DFT results

crystal	symmetry	case	functional	remark	ρ(300 K) [μΩ-cm]
TaHfMo2P4	Amm2, #38	-	DFT-r2SCAN	-	30.6
ZrNbAlC	P-6m2, #187	-	DFT-r2SCAN	-	39.8
La2AgAu	Amm2, #38	-	DFT-PBEsol	-	45.6
Ti2HfMoC4	P2/m	on the lattice of Ti2WMoC4	DFT-r2SCAN	-	33.5
Hf2C	R-3m	-	DFT-r2SCAN	-	35.9
YCuZn	Cmcm, #63	on the lattice of YPdZn	DFT-PBEsol	-	32.0
Mo3Co	Cmmm, #65	-	DFT-r2SCAN	-	12.7
WCu5	P-62m	on the lattice of WRu5	DFT-r2SCAN	-	45.8
HfCuSn	F-43m	on the lattice of HfIrSn	DFT-r2SCAN	-	33.5
NbTiC	P4/nmm	-	DFT-r2SCAN	doubtful	40.3
CaPdCuP2	I-4m2, #119	-	DFT-r2SCAN	-	16.8
CaMgSi2Al	I-4m2, #119	-	DFT-r2SCAN	-	27.9
Y3Mg2In	P4/mmm, #123	on the lattice of Y3Ag2In	DFT-PBEsol	-	74.4
SrAg2Al3	P6/mmm, #191	-	DFT-PBEsol	-	11.4
Ca2Zn3	Immm	-	DFT-PBEsol	-	18.6
TaGaAl2	I4/mmm, #139	-	DFT-PBEsol	-	22.6
NbTiC2	Pmmn, #59	on the lattice of ZrTiC2	DFT-PBEsol	-	27.5
AuSnSb	Pmn21, #31	-	DFT-PBEsol	-	20.9
NbW	Cmme	-	DFT-r2SCAN	-	7.9
Ni3ZnAl2	P4/mmm, #123	-	DFT-r2SCAN	-	7.2
In3NAsSb	P3m1, #156	-	DFT-r2SCAN	doubtful	104.0
Sr2CuGe	R3m, #160	-	DFT-PBEsol	-	68.9
HfZrMoRh	P4mm	-	DFT-r2SCAN	-	26.5
YNiSiN	P4/nmm, #129	-	DFT-PBEsol	-	24.8
Sc2SeS	R-3m, #166	-	DFT-PBEsol	-	35.5
TiPd	P4/nmm, #129	-	DFT-PBEsol	-	21.9
ZrRuPdSi2	I-4m2, #119	-	DFT-r2SCAN	-	23.3
TiVMoPt	F-43m, #216	-	DFT-PBEsol	-	45.3
Hf2V2W3	R-3m	on the lattice of Ti2V2W3	DFT-r2SCAN	-	30.2
Ba2Zn	I4/mmm	-	DFT-r2SCAN	-	45.1
Sc2TeSe	P63/mmc, #194	-	DFT-r2SCAN	-	46.4
V2CuC	R-3m, #166	on the lattice of V2RhC	DFT-PBEsol	-	26.9